Simulation summary

compound, space group, method, remark, ΔE_mix vs. P-4m2 HfFeIr2Co2Ga2 and P-4m2 HfFeIr2Ni2Ga2 [meV/atom]
orthorhombic Hf2Fe2Ir4Co3NiGa4, "Fmm2, #42", BEEF-vdW, doubtful: it includes the strain energy of another functional's geometry, -2.110